DFT results

r2SCAN+D3(BJ)-ATM gives SrVAlS4 (P4/nbm) a total magnetic moment per atom of 0.29 Bohr magnetons per atom. LDA+U gives the strontium nickel tantalum oxide Sr$_{2}$NiTaO$_{6}$ (Fm-3m) a total magnetic moment per atom of 0.10 Bohr magnetons per atom. PBEsol predicts that intermetallic MoPt$_{3}$ (Pm-3m) (+0.75% biaxial strain in the (001) plane) has a total magnetic moment per atom of 0.43 Bohr magnetons per atom. r2SCAN gives orthorhombic CaVO$_{3}$ (Pnma) (at 4 GPa) a total magnetic moment per atom of 0.20 Bohr magnetons per atom. r2SCAN predicts that Cs2MnBr4 (I4/mmm) (remark: not the ground state) has a total magnetic moment per atom of 0.71 Bohr magnetons per atom. r2SCAN+rVV10 predicts that Mn$_{2}$GeI$_{6}$ (P-31m) has a total magnetic moment per atom of 1.11 Bohr magnetons per atom. AM05 predicts that intermetallic Ni$_{2}$CoSn (F-43m) has a total magnetic moment per atom of 0.24 Bohr magnetons per atom. r2SCAN gives Sr$_{2}$Mn$_{4}$Si$_{3}$Ge (Amm2) (at 4 GPa) (remark: doubtful: the run may have ended in a false, metastable or unconverged electronic or spin state) a total magnetic moment per atom of 0.95 Bohr magnetons per atom. HSE06 gives intermetallic Fe$_{3}$CoMn$_{2}$ (C2/m) (+1.6% biaxial strain in the (001) plane) a total magnetic moment per atom of 2.91 Bohr magnetons per atom. r2SCAN+rVV10 gives the lanthanum nickel hafnium oxide La$_{2}$NiHfO$_{6}$ (R-3) (remark: not the ground state) a total magnetic moment per atom of 0.20 Bohr magnetons per atom. r2SCAN predicts that In$_2$SmO$_4$Cl (P4/mmm, no. 123) (constrained to the SmBi$_2$O$_4$Cl lattice) has a total magnetic moment per atom of 0.62 Bohr magnetons per atom. HISS predicts that TiV2SnS8 (P2/m) has a total magnetic moment per atom of 0.17 Bohr magnetons per atom. MN15-L predicts that the iron silicide Fe$_{3}$Si (Fm-3m) has a total magnetic moment per atom of 1.77 Bohr magnetons per atom. Experimentally, it has a saturation moment per atom of 1.2 μB (DO3, extrapolated to 0 K). PBEsol gives RuPd$_{3}$Ge$_{2}$Si$_{2}$ (P4mm) (+0.75% biaxial strain in the (001) plane) a total magnetic moment per atom of 0.06 Bohr magnetons per atom. GAM gives CoNi6Sb (P4/mmm) (-0.5% biaxial strain in the (110) plane) a total magnetic moment per atom of 0.56 Bohr magnetons per atom. HSE06 gives intermetallic Fe$_{3}$Co$_{4}$Ga$_{2}$ (P-3m1) a total magnetic moment per atom of 1.74 Bohr magnetons per atom. HISS predicts that beta-MnO$_{2}$ (+1.5% biaxial strain in the (001) plane, other dimensions held) has a total magnetic moment per atom of 0.00 Bohr magnetons per atom. WC gives intermetallic FeNi$_{5}$ (Pmmm) (+3.38% shear strain between [001] and [010]) a total magnetic moment per atom of 0.94 Bohr magnetons per atom. PBEsol gives Pb2RuTaO6 (P4/mmm) (-1% biaxial strain in the (110) plane) a total magnetic moment per atom of 0.09 Bohr magnetons per atom. WC predicts that Pt2VTeSe5 (Cm) has a total magnetic moment per atom of 0.10 Bohr magnetons per atom. r2SCAN predicts that rhombohedral BiFeO3 (R3c) (+6.75% shear strain between [1-100] and [0001]) has a total magnetic moment per atom of 0.00 Bohr magnetons per atom. Measurements on BiFeO3 (perovskite) find a saturation moment per atom of 0.01 μB (in a saturating field, 5 K, weak ferromagnetism of canted antiferromagnet, epitaxial film, SQUID magnetometry). v2-sregTM gives the copper iron gallium selenide Cu$_{2}$FeGaSe$_{4}$ (I-42m) a total magnetic moment per atom of 0.45 Bohr magnetons per atom. PBEsol+U predicts that GdSb2 (P4/nmm) has a total magnetic moment per atom of 0.00 Bohr magnetons per atom. BEEF-vdW gives intermetallic ZrNb$_{2}$Mn$_{3}$ (I4/mmm) a total magnetic moment per atom of 0.03 Bohr magnetons per atom.